{"compound": "low-density non-crystalline InGaZnO4 (mass density 5.53 g/cm³)", "system": "O atom (bonded to 2 Ga and 1 Zn; 2.89 Å from the defect) at interstitial H (charge +1; as a hydroxyl; nearest metals Ga at 2.3 Å, Zn at 2.6 Å, Zn at 2.7 Å, Ga at 2.9 Å and In at 3.1 Å)", "method": "r2SCAN", "remark": "not checked against measurements; a learned potential made the glass; without the cell's charged background, about 0.2 eV higher per unit of positive charge; with the core hole its sign may differ", "initial-state O 1s binding energy relative to the average for oxygen in the defect-free film [eV]": 0.36, "initial-state O 1s core-level binding energy shift relative to the same atom in the defect-free structure [eV]": 0.10}
{"compound": "TiN(111) with a complete O monolayer at the would-be N positions and 1/3 ML of H bound to O", "system": "surface O atom (bonded to 3 Ti; accepting an H bond from N; 0.1 Å below the adsorbate-free surface's top heavy atom; one of 3 alike) beside reacted Mo(NMe2)4 (turned into C8H27MoN4 (with H3 from the slab, on O)), θ = 1.08 nm⁻²", "method": "r2SCAN on r2SCAN+rVV10 geometries", "remark": "an idealized termination; other products may be lower", "ground-state QTAIM charge of O [e]": -1.24, "final-state Bader charge of O, including the core-hole charge [e]": -0.81, "peak-to-peak variation of the initial-state oxygen 1s shift among like atoms [eV]": 0.06}
{"compound": "elementary step AlH(CH3)2* → AlH(CH3)* + CH3* over the Al termination of θ-CuAl2(001) in the presence of 6.8 preadsorbed CH3 species per nm²", "system": "lateral cell area: 1.46 nm²", "method": "r2SCAN+rVV10//rev-vdW-DF2", "remark": "this method puts whole depositions too far uphill; the surface itself rearranges; the layer rearranges into a higher form than its reference, and a lower one may exist", "reaction energy with each species adsorbed separately [eV]": 0.24}
{"compound": "rutile (titanium dioxide)", "system": "Pd interstitial", "method": "r2SCAN with HSE06 band edges", "remark": "a lower state may be missing; a charge may not be stable; such peaks were too low in GaN", "emission peak energy for radiative hole capture in charge state +3 [eV]": 0.86}